DFT results

DFT-r2SCAN predicts that CrAuTe2 (#160) has a shear elastic modulus of 20 GPa and an elastic modulus (E) of 55 GPa.
r2SCAN+rVV10 predicts that Hf3ZnO (Cmcm) has a shear elastic modulus of 92 GPa and an elastic modulus (E) of 232 GPa.
DFT-PBEsol gives L21 FeRu2Si a shear elastic modulus of 132 GPa and an elastic modulus (E) of 340 GPa.
DFT-r2SCAN gives Bi5Sc6Te (#12) a shear elastic modulus of 38 GPa and an elastic modulus (E) of 95 GPa.
r2SCAN+rVV10 gives Ag2WSe4 (I-42m) a shear elastic modulus of 14 GPa and an elastic modulus (E) of 36 GPa.
DFT-r2SCAN gives Al2Zn3Ba (#63) a shear elastic modulus of 28 GPa and an elastic modulus (E) of 71 GPa.
DFT-r2SCAN predicts that K3Ca2BiO6 (C2/m) has a shear elastic modulus of 45 GPa and an elastic modulus (E) of 112 GPa.
r2SCAN+rVV10 predicts that BaMgBi2 (I4/mmm) has a shear elastic modulus of 26 GPa and an elastic modulus (E) of 62 GPa.
r2SCAN+rVV10 predicts that Sb2S3 (P21/c) has a shear elastic modulus of 14 GPa and an elastic modulus (E) of 34 GPa.
DFT-r2SCAN predicts that PdCrO2 (R-3m) has a shear elastic modulus of 72 GPa and an elastic modulus (E) of 192 GPa.
r2SCAN+rVV10 gives PbCaTe2 (#166) a shear elastic modulus of 25 GPa and an elastic modulus (E) of 64 GPa.
r2SCAN+rVV10 predicts that Zn2Au4Pa3 (#12) has a shear elastic modulus of 65 GPa and an elastic modulus (E) of 166 GPa.
DFT-r2SCAN predicts that Al2SrAs2O7 (#155) has a shear elastic modulus of 28 GPa and an elastic modulus (E) of 73 GPa.
DFT-r2SCAN predicts that double perovskite ScSr2SbO6 (#14) has a shear elastic modulus of 88 GPa and an elastic modulus (E) of 224 GPa.
r2SCAN+D4 gives GeSiSe3 (#14) a shear elastic modulus of 14 GPa and an elastic modulus (E) of 34 GPa.
r2SCAN+rVV10 predicts that Sr2Bi2S5 (P-3m1) has a shear elastic modulus of 25 GPa and an elastic modulus (E) of 61 GPa.